Simulation summary

- SrCrIn5 intermetallic (P4/mmm, no. 123): r²SCAN Sr magnetic moment -0.04 μ_B, Cr magnetic moment 3.63 μ_B
- SrNi4In intermetallic (F-43m, no. 216): r²SCAN Sr magnetic moment -0.03 μ_B, Ni magnetic moment 0.26 μ_B
- BaAgSn (P63/mmc): r²SCAN Sn magnetic moment 0.05 μ_B
- MnFeIr4Ga2 (P4/mmm): r²SCAN Mn magnetic moment 3.81 μ_B, Fe magnetic moment 3.42 μ_B, Ir magnetic moment 0.46 μ_B
- AgPuF5 (C2/c): r²SCAN Pu magnetic moment 3.49 μ_B
- Ba4CuGa4 intermetallic (P4_2/nmc, no. 137): r²SCAN Ba magnetic moment 0.05 μ_B
- barium platinum rhodium oxide Ba2Pt3RhO12 (R-3m, no. 166): r²SCAN Pt magnetic moment 0.32 μ_B, Rh magnetic moment 0.79 μ_B
- ScTaFeCo (F-43m): r²SCAN Sc magnetic moment -0.26 μ_B, Ta magnetic moment -0.38 μ_B, Fe magnetic moment 1.20 μ_B, Co magnetic moment 1.22 μ_B
- hafnium manganese germanide Hf2Mn3Ge4 (Fmmm, no. 69): r²SCAN Hf magnetic moment -0.24 μ_B, Ge magnetic moment -0.04 μ_B
- FeNi3Pt12 intermetallic (P4/mmm, no. 123): r²SCAN Fe magnetic moment 3.54 μ_B
- NaMn7O12 (Im-3): r²SCAN+U O magnetic moment -0.04 μ_B
- sodium thallium neptunium bromide NaTl2NpBr6 (P2_1/c, no. 14): r²SCAN+U Np magnetic moment 3.77 μ_B
- Sc5HfAl2 (Pbam): r²SCAN Hf magnetic moment 0.47 μ_B, Al magnetic moment -0.05 μ_B
- rubidium manganese plutonium oxide RbMnPuO6 (P312, no. 149): r²SCAN Mn magnetic moment 2.42 μ_B, Pu magnetic moment 1.28 μ_B, O magnetic moment -0.05 μ_B
- Cu3MnTe2S2 (Cmm2, no. 35): r²SCAN Mn magnetic moment 2.97 μ_B, Te magnetic moment -0.15 μ_B, S magnetic moment -0.09 μ_B
- VFeCoPt (Pmmm): r²SCAN V magnetic moment -1.86 μ_B, Fe magnetic moment 2.79 μ_B, Co magnetic moment 1.42 μ_B, Pt magnetic moment 0.05 μ_B
- barium strontium antimonide Ba2Sr3Sb3 (P6_3/mcm, no. 193): r²SCAN+rVV10 Sr magnetic moment 0.05 μ_B
- scandium iron boride ScFe4B4 (P2_1/m, no. 11): r²SCAN Sc magnetic moment -0.04 μ_B
- Rb2TaBr6 (Fm-3m): r²SCAN+rVV10 Ta magnetic moment 0.62 μ_B
- TiCrNi14 intermetallic (P4/mmm, no. 123): r²SCAN Ti magnetic moment -0.11 μ_B, Cr magnetic moment -2.56 μ_B
- titanium tin hydride Ti3SnH2 (Ama2, no. 40): r²SCAN Sn magnetic moment -0.03 μ_B
- potassium scandium plutonium bromide KScPuBr6 (P-31c, no. 163): r²SCAN+U Sc magnetic moment 0.20 μ_B, Pu magnetic moment 5.39 μ_B
- copper vanadium oxide CuV3O8 (Cm, no. 8): r²SCAN Cu magnetic moment 0.32 μ_B
- Hf4MnPd intermetallic (P4/mmm, no. 123): r²SCAN Mn magnetic moment 3.80 μ_B
- ScNiRuP2 (I-4m2): r²SCAN Ni magnetic moment 0.11 μ_B, Ru magnetic moment 0.07 μ_B
- lithium protactinium plutonium sulfide Li3PaPu2S6 (C2/m, no. 12): r²SCAN Pa magnetic moment 0.98 μ_B, Pu magnetic moment 4.96 μ_B
- sodium uranium iodide NaUI4 (C2/m, no. 12): r²SCAN+rVV10 U magnetic moment 2.83 μ_B
- AcCm3N4 (Amm2, no. 38): r²SCAN Ac magnetic moment 0.04 μ_B
- lanthanum tantalum rhodium arsenide La2TaRh3As4 (P-4m2, no. 115): r²SCAN Ta magnetic moment 0.36 μ_B
- CuMg4O5 (I4/mmm): r²SCAN Cu magnetic moment 0.65 μ_B
- CrMnRh2 (P4/mmm): r²SCAN Cr magnetic moment -2.99 μ_B, Mn magnetic moment 3.63 μ_B, Rh magnetic moment 0.13 μ_B
- Co2Sc3B2N3 (I4/mmm): r²SCAN Co magnetic moment 0.18 μ_B